First-principles data

- reaction Ru(chd)(CO)* → Ru(chd)* + CO* on Ru/Si-terminated CsCl-type RuSi(110) precovered with 14.4 Si per nm², 0.97 nm² cell, chd: 1,3-cyclohexadiene: harmonic transition-state theory on RPBE//rev-vdW-DF2 (remark: the surface itself rearranges; the saddle has no imaginary mode on a rigid slab) log10(k_f/s⁻¹) at 200 °C -2.4, log10(k_f/s⁻¹) at 300 °C 0.2, log10(k_f/s⁻¹) at 400 °C 2.0
- reaction TaH3(NH3)Cp2* → TaH3Cp2* + NH3* on N-terminated ε-TaN(10-11): harmonic transition-state theory on RPBE//rev-vdW-DF2 (remark: an adsorbate's ring lies on the surface, and has nearly left its metal) log10(k_f/s⁻¹) at 200 °C 7.1, log10(k_f/s⁻¹) at 300 °C 8.2, log10(k_f/s⁻¹) at 400 °C 8.9, log10(k_rev/s⁻¹) at 300 °C, per site at unit coverages -8.5
- reaction Al(acac)(CH3)2* → Al(CH3)2* + acac* on Al/Cu-terminated η2-CuAl(001) (axes b < c < a), acac: acetylacetonate: harmonic transition-state theory on RPBE//rev-vdW-DF2 (remark: only an estimate, as no saddle converged) log10(k_f/s⁻¹) at 200 °C 2.3, log10(k_f/s⁻¹) at 300 °C 4.5, log10(k_f/s⁻¹) at 400 °C 6.0, log10(k_rev/s⁻¹) at 300 °C, per site at unit coverages 5.4, reactive sticking coefficient at 300 °C (log10) -13.4
- HCHO(ads) → HCO(ads) + H(ads) on Me-amd-precovered (3.1 nm⁻²) Ru(0001), 1.59 nm² cell, Me-amd: N,N'-dimethylacetamidinate: harmonic transition-state theory on r²SCAN+rVV10//rev-vdW-DF2 (remark: the same calculation in rev-vdW-DF2 missed its lab check on clean surfaces' barriers) log10(k_f/s⁻¹) at 200 °C 12.6, log10(k_f/s⁻¹) at 300 °C 12.7, log10(k_f/s⁻¹) at 400 °C 12.8
- CCHCHC(C)C(a) → CCHCHCC(a) + C(a) on Ir(211) precovered with 3.7 × 10¹⁴ O atoms/cm², supercell area of 1.09 nm²: harmonic transition-state theory on rev-vdW-DF2 (remark: this method missed its lab check on clean surfaces' barriers; the layer rearranges into a higher form than its reference, and a lower one may exist) log10(k_f/s⁻¹) at 200 °C -0.8, log10(k_f/s⁻¹) at 300 °C 1.7, log10(k_f/s⁻¹) at 400 °C 3.5, log10(k_rev/s⁻¹) at 300 °C, per site at unit coverages -0.5
- the reaction Hf(MeCp)2(NH)* + H* → Hf(MeCp)(NH)* + MeCpH* on Hf/N-terminated HfN(100), MeCpH: 1-methylcyclopentadiene: harmonic transition-state theory on r²SCAN+rVV10//rev-vdW-DF2 (remark: the same calculation in rev-vdW-DF2 missed its lab check on barriers; an adsorbate's ring lies on the surface, and has nearly left its metal; the barrier may be far too high, as the path may not begin at the reactant's lowest pose; only an estimate, as no saddle converged) log10 of the forward rate constant in site⁻¹ s⁻¹ at 200 °C and unit coverages -5.2, log10 of the forward rate constant in site⁻¹ s⁻¹ at 300 °C and unit coverages -2.0, log10 of the forward rate constant in site⁻¹ s⁻¹ at 400 °C and unit coverages 0.2
- reaction Rh(CH2CHCHCH2)(Cp)* → Rh(CH2CHCHCH2)* + (Cp)* on Rh(211) precovered with 1.7 (Cp) per nm², supercell area of 1.78 nm²: harmonic transition-state theory on r²SCAN+rVV10//rev-vdW-DF2 (remark: the same calculation in rev-vdW-DF2 missed its lab check on clean surfaces' barriers; the layer rearranges into a higher form than its reference, and a lower one may exist; the search may have missed a lower arrangement of the layer; the slab's lower magnetic state isn't used; may be too fast, as any rise to the separated fragments isn't counted) log10(k_f/s⁻¹) at 200 °C 11.0, log10(k_f/s⁻¹) at 300 °C 11.4, log10(k_f/s⁻¹) at 400 °C 11.7, log10 of the unblocked reaction probability per gas-surface encounter at 300 °C (no blocking by the layer) 0.0
- AlH3F(a) → AlH3(a) + F(a) on RuAl(110)-Al/Ru: harmonic transition-state theory on rev-vdW-DF2 (remark: this method missed its lab check on barriers) log10(k_f/s⁻¹) at 200 °C 8.5, log10(k_f/s⁻¹) at 300 °C 9.5, log10(k_f/s⁻¹) at 400 °C 10.1, log10(k_rev/s⁻¹) at 300 °C, per site at unit coverages 13.0
- SiH2I2* → SiHI2* + H* on the Si-terminated TaSi2(10-12) surface with 7.9 CH3/nm² preadsorbed, supercell area of 1.53 nm²: harmonic transition-state theory on optB88-vdW//rev-vdW-DF2 (remark: the same calculation in rev-vdW-DF2 missed its lab check on clean surfaces' barriers; the surface itself rearranges; an adsorbed state may be short-lived; it may split as it lands; the layer has a lower arrangement that the search missed; the saddle is mainly another motion than the bond's breaking) log10(k_f/s⁻¹) at 200 °C 5.5, log10(k_f/s⁻¹) at 300 °C 6.8, log10(k_f/s⁻¹) at 400 °C 7.6
- the reaction cyclo[C(CH3)(NCH3)N(CH3)SiH]* → SiHN(C(CH3)(NCH3))(CH3)* on Ni/Si-terminated NiSi(010) (axes b < a < c): harmonic transition-state theory on optB88-vdW//rev-vdW-DF2 (remark: the same calculation in rev-vdW-DF2 missed its lab check on barriers) log10(k_f/s⁻¹) at 200 °C 11.3, log10(k_f/s⁻¹) at 300 °C 11.6, log10(k_f/s⁻¹) at 400 °C 11.8, decadic logarithm of the backward rate coefficient in s⁻¹ at 300 °C 6.6
- CH3CH2CH2(a) → CH3CHCH2(a) + H(a) on CoSi2(110)-Co/Si: harmonic transition-state theory on r²SCAN+rVV10//rev-vdW-DF2 (remark: the same calculation in rev-vdW-DF2 missed its lab check on barriers) log10(k_f/s⁻¹) at 200 °C 7.9, log10(k_f/s⁻¹) at 300 °C 8.8, log10(k_f/s⁻¹) at 400 °C 9.5, log10(k_rev/s⁻¹) at 300 °C, per site at unit coverages 6.7
- loss of one H atom from adsorbed CH3CHCHC(CH3)O to the surface, forming CH3CCHC(CH3)O* and H*, on Al-terminated Ni2Al3(10-11): harmonic transition-state theory on RPBE//rev-vdW-DF2 log10(k_f/s⁻¹) at 200 °C -5.4, log10(k_f/s⁻¹) at 300 °C -2.2, log10(k_f/s⁻¹) at 400 °C 0.0, log10(k_rev/s⁻¹) at 300 °C, per site at unit coverages 0.9, reactive sticking coefficient at 300 °C (log10) -4.1
- reaction Ni(dmap)2* → Ni(dmap)* + dmap* on Al/Ni-terminated NiAl(110) precovered with 1.2 dmap per nm², 1.64 nm² cell, dmap: 1-dimethylamino-2-propoxide: harmonic transition-state theory on optB88-vdW//rev-vdW-DF2 (remark: the same calculation in rev-vdW-DF2 missed its lab check on clean surfaces' barriers; the layer has a lower arrangement that the search missed; the search may have missed a lower arrangement of the layer; may be too fast, as any rise to the separated fragments isn't counted; DFT didn't follow the whole path) log10(k_f/s⁻¹) at 200 °C 11.7, log10(k_f/s⁻¹) at 300 °C 12.1, log10(k_f/s⁻¹) at 400 °C 12.3
- elementary step TaF5* → TaF4* + F* on the Al termination of Al3Ta(110) at 17.9 nm⁻² Ta precoverage, supercell area of 1.4 nm²: harmonic transition-state theory on optB88-vdW//rev-vdW-DF2 (remark: the same calculation in rev-vdW-DF2 missed its lab check on clean surfaces' barriers; an adsorbed state may be short-lived; it may split as it lands; may be too fast, as any rise to the separated fragments isn't counted) log10(k_f/s⁻¹) at 200 °C 11.1, log10(k_f/s⁻¹) at 300 °C 11.3, log10(k_f/s⁻¹) at 400 °C 11.5
- reaction AlH3(N(CH3)3)* → AlH2(N(CH3)3)* + H* on Al-terminated γ-TiAl(110) precovered with 7.3 Br per nm², supercell area of 1.37 nm²: harmonic transition-state theory on RPBE//rev-vdW-DF2 (remark: the surface itself rearranges; the layer rearranges into a lower form than its reference; an adsorbed state may be short-lived; it may split as it lands; the layer has a lower arrangement that the search missed; counts from the reactant's rearranged layer; the top may be too high, as its layer is in a higher form than the reactant's; may include a further rebuilding of the surface; may be too fast, as any rise to the separated fragments isn't counted) log10(k_f/s⁻¹) at 200 °C 10.0, log10(k_f/s⁻¹) at 300 °C 10.6, log10(k_f/s⁻¹) at 400 °C 10.9
- the reaction Si2H6* → SiH3SiH2* + H* on Si-terminated NiSi2(111) precovered with 5.2 CH2CHCH2 per nm², 1.15 nm² cell: harmonic transition-state theory on RPBE//rev-vdW-DF2 (remark: the surface itself rearranges; the layer rearranges into a lower form than its reference; the layer has a lower arrangement that the search missed; counts from the reactant's rearranged layer; the search may have missed a lower arrangement of the layer; the reactant is unbound in this method, so this means little) log10(k_f/s⁻¹) at 200 °C -7.9, log10(k_f/s⁻¹) at 300 °C -4.3, log10(k_f/s⁻¹) at 400 °C -1.8